Calculated properties

Calculations on AgCu₃O₈Sc₄ in R3̄m, #166 with HSE06 yield a calculated E_gap of 3.59 eV.

With r2SCAN, we obtain for the AlB₄Mg (112̄0) surface in P6/mmm, #191 (6.1-Å-thick slab) a specific surface energy of 2.60 J/m^2.

With PBEsol, we obtain for a slab model of the (100) surface of CoIr₃ (about 8 Å thick, with iron in place of the outermost cobalt) (remark: doubtful: the run may have ended in a false, metastable or unconverged electronic or spin state) a total magnetic moment per atom of 0.54 μB per atom.

Calculations on hafnium at the vanadium position (Hf_V) in MgO₄V₂ in I4₁/amd, #141 (1 out of 8) with r2SCAN yield a lattice constant a of 5.959 Å, a length of lattice vector c of 8.558 Å, an average nearest-neighbor distance at the 6-coordinate dopant site of 2.077 Å and an atomic volume change ΔΩ/Ω0 of 3.388 %.

With LAK, we obtain for ordered Sc₀.₇₅In₀.₂₅N in I4/mmm, #139 (remark: doubtful: it includes the strain energy of another functional's geometry) an E_f of -1.53 eV per atom.

With r2SCAN+D3(BJ), we obtain for ordered SrCaSi₀.₅Ge₀.₅ in Imma, #74 (remark: doubtful: it includes the strain energy of another functional's geometry) an E_f of -0.60 eV per atom.

With MS-B86bl, we obtain for the In₅S₇ (110) surface in C2/m, #12 (7.2-Å-thick slab) an electron affinity χ of 4.72 eV.

Calculations on gallium at the zinc position (Ga_Zn) in AuCsTe₂Zn in C2/m, #12 (1 out of 6) with SevenNet-0 (machine-learned potential) yield a substitution energy of 0.16 eV.

Calculations on neutral cobalt on the hafnium site (Co_Hf) in Al₂Co₂HfIr₂Mn in P4̄m2, #115 (supercell size: 32 atoms) with AM05 yield a DOS near EF (about ±0.4 eV) of 0.486 states/eV per atom, a spin polarization near the Fermi level of 14.90 %, a net spin magnetic moment per cell of 22.74 μ_B and a maximum local spin moment of 3.189 μ_B.

With PBEsol, we obtain for the CrRhTi₂ (110) surface in P4/mmm, #123 (8.5-Å-thick slab) a DOS near EF (about ±0.2 eV) of 1.080 states/eV per atom, a spin polarization near the Fermi level of -20.39 % and a maximum local spin moment of 1.808 μ_B.

With r2SCAN, we obtain for AgBiF₂S in Cmcm, #63 an average volume per atom of 19.7 Å³/atom.

Calculations on the La₃N₃Ni₂P₂ (100) surface in I4/mmm, #139 (7.5-Å-thick slab) with r2SCAN yield a specific surface energy of 1.48 J/m^2.

With PET-MAD-S 1.6 (machine-learned potential), we obtain for a neutral magnesium vacancy defect (Vac_Mg) in Hf₂Mg₂Zr in I4/mmm, #139 (25-atom cell, chemical potentials of the pure elements) a defect formation energy of 1.46 eV.

Calculations on niobium at the hafnium position (Nb_Hf) in AlB2-type hafnium diboride (1 out of 8) with LDA yield a substitution energy of 0.88 eV.

Calculations on Cl substituting for O (site 3 of 6) in CdSn3Zn2O6 in Pm (1 in 12) with optB88-vdW yield a calculated largest gap near EF of 0.346 eV and a calculated highest occupied to lowest unoccupied eigenvalue gap of 0.000 eV.

Calculations on ordered Hf₁.₅Zr₀.₅Fe₂Cu in P1, #1 with PET-OMat-S (machine-learned potential) yield a G_VRH of 44.19 GPa, a modulus of elasticity (Hill average) of 120.4 GPa, a frequency of the highest optical mode at Γ in the computed cell of 277.8 cm-1, a formation energy referenced to the C2/c phases of Zr₂Fe₂Cu and Hf₂Fe₂Cu of 1.163 meV/atom, a Poisson's ratio (Voigt–Reuss–Hill average) of 0.362 and a vL (polycrystal) of 4.409 km/s.

Calculations on Co₆NiPdPt in Cm, #8 with EAM (force field) yield a polycrystalline shear wave velocity of 2.257 km/s and an elastic-constant Debye temperature TD of 331.4 K.

With PBEsol, we obtain for the (10-10) surface of NiAs-type NbS in P63/mmc (8.5 Å film) a work function φ of 4.30 eV.

Calculations on O substituting for N (next to 2 Al and 2 Ga) in InGaAl2N4 in Amm2 (1 in 32) with TM (remark: doubtful: it includes the strain energy of another functional's geometry) yield a substitution energy of -1.26 eV.

Calculations on a neutral F interstitial in NbW2ReSe8 in Imm2 (24-atom cell, from the pure elements) with HSE06+D3(BJ) (remark: doubtful: it includes the strain energy of another functional's geometry) yield a defect formation energy of 0.31 eV.

With vdW-DF-cx, we obtain for Co substituting for Pt in Mg5Rh2Pt in Pbam (1 in 4) (remark: doubtful: it includes the strain energy of another functional's geometry) a substitution energy of 2.31 eV.

With PBEsol, we obtain for ordered Cs₀.₅Na₀.₅Mg₀.₅Cd₀.₅Sb in Cm, #8 an average volume per atom of 31.5 Å³/atom.

Calculations on the (110) surface of CaScZnGa in F-43m (7.3 Å film) with HSE06 yield a work function φ of 3.62 eV.

With r2SCAN+SOC, we obtain for Cu₄La₃Ru₂ in C2/m, #12 a DOS near EF (about ±0.2 eV) of 0.600 states/eV per atom.